Compound	Symmetry	System	Method	Remark	A_iso(⁶⁹Ga) [MHz]	⁶⁹Ga anisotropic hyperfine parameter b (A∥ = a + 2b) [MHz]
wurtzite GaN	-	Ru_Ga defect, charge -1, spin 2, about Cs symmetry, nucleus: Ga with 4 N at 1.90 to 1.97 Å, 3.16 Å from the atom with the most spin, mean of 2 alike	DD-PBE0 on HSE06 geometries	the ground state is unsure; the isotropic part lacks core polarization	8.78	0.70
monoclinic Ga₂O₃	-	S_O–S_O center, charge +1, spin 1/2, on the O site with 3 Ga at a mean 1.91 Å and the O site with 3 Ga at a mean 1.91 Å, about Ci symmetry, nucleus: Ga with 5 O at 1.91 to 2.12 Å and 1 S at 2.31 Å, 2.31 Å from the atom with the most spin, mean of 2 alike	r²SCAN on HSE06 geometries	this charge is never the stable one; the isotropic part lacks core polarization; in a test radical the isotropic part was over 25% off the all-electron value	-39.2	1.08
zinc-blende GaAs	No. 216	Os_Ga defect, charge 0, spin 1/2, about C3v symmetry, nucleus: Ga with 4 As at 2.45 Å, 7.96 Å from the atom with the most spin, mean of 3 alike	HSE06	sensitive to the k-mesh; rough, as it's sensitive to the k-mesh; the isotropic part lacks core polarization	28.6	0.91